First-principles data

- Hf2Zr2NbN5 [R3m], Ti substituting for Zr (site 2 of 2), 25% Ti: PBEsol D(E) averaged from about 0.4 eV below to about 0.4 eV above E_F 0.351 states/eV per atom